First-principles data

1. Li2MgHfZrN4 [P3m1]: hybrid DFT (HSE06) calculated band gap E$_{g}$ 1.14 eV
2. FeSi$_{64}$ [P$\bar{4}$3m]: hybrid DFT (HSE06) calculated band gap E$_{g}$ 0.83 eV
3. CuSc$_{5}$S$_{8}$ [F$\bar{4}$3m]: DD-r2SCANH with spin-orbit coupling calculated band gap E$_{g}$ 2.15 eV
4. Al$_{3}$PSe$_{3}$ [Pmm2]: hybrid DFT (HSE06) calculated band gap E$_{g}$ 1.94 eV
5. Cu$_{3}$PS$_{4}$ (copper thiophosphate) [I$\bar{4}$2m]: DD-RSH-CAM with spin-orbit coupling calculated band gap E$_{g}$ 2.46 eV
6. ordered K$_{0.5}$Na$_{0.5}$BTeO$_{5}$ [Pna2$_{1}$]: DFT (r2SCAN) calculated band gap E$_{g}$ 3.14 eV
7. ordered Cd$_{0.05}$Zn$_{0.95}$SnN$_{2}$ [P1]: hybrid DFT (HSE06) calculated band gap E$_{g}$ 1.38 eV
8. Mg$_{3}$As$_{2}$ (magnesium arsenide) [I$\bar{4}$2d]: hybrid DFT (HSE06) calculated band gap E$_{g}$ 1.99 eV; vs experiment: Mg3As2 (cubic, Ia-3): band gap = 2.6 eV
9. TlSnSbO6 [P312]: evGW0 calculated band gap E$_{g}$ 2.12 eV
10. PbCoMnF6 [R3]: hybrid DFT (HSE06) calculated band gap E$_{g}$ 4.55 eV
11. Bi$_{2}$Ti$_{4}$O$_{11}$ (bismuth tetratitanate) [C2/c]: hybrid DFT (HSE06) calculated band gap E$_{g}$ 3.58 eV; vs experiment: optical gap = 3.24 eV (monoclinic, powder, UV-Vis diffuse reflectance)
12. Sc$_{7}$B$_{2}$N$_{5}$H$_{2}$ [R3m]: DFT (r2SCAN) calculated band gap E$_{g}$ 0.00 eV
13. CeMg16Si7O32 [P-43m]: r2SCAN0 calculated band gap E$_{g}$ 5.69 eV
14. NaCu$_{4}$O$_{5}$ [I4/m], spin-paired calculation: DFT (r2SCAN) calculated band gap E$_{g}$ 0.00 eV
15. BaY$_{2}$Sn$_{2}$Se [Pmmn]: r2SCAN+rVV10 calculated band gap E$_{g}$ 0.00 eV
16. SnKRbCsBS5 [P-1]: r2SCAN+rVV10 calculated band gap E$_{g}$ 2.40 eV
17. SrMg$_{2}$N$_{2}$ [P$\bar{3}$m1]: hybrid DFT (HSE06) calculated band gap E$_{g}$ 2.91 eV
18. Li$_{4}$Mg$_{24}$Zn$_{8}$Hf$_{3}$O$_{40}$ [P1]: hybrid DFT (HSE06) calculated band gap E$_{g}$ 4.87 eV
19. Al$_{4}$Si$_{13}$C$_{15}$PN$_{3}$ [P3]: hybrid DFT (HSE06) calculated band gap E$_{g}$ 2.63 eV
20. GaZrF7 [P21/c]: hybrid DFT (HSE06) calculated band gap E$_{g}$ 8.18 eV
21. Sr3MgCdAs2Se2 [P2/m]: DD-RSH-CAM with spin-orbit coupling calculated band gap E$_{g}$ 2.15 eV
22. KNaGa2Ti4O12 [P21/m]: HSE06 with spin-orbit coupling calculated band gap E$_{g}$ 4.83 eV
23. B$_{2}$AsP [P$\bar{4}$m2]: hybrid DFT (HSE06) calculated band gap E$_{g}$ 1.78 eV
24. CuFe$_{3}$O$_{6}$ [R3]: r2SCAN+U calculated band gap E$_{g}$ 0.88 eV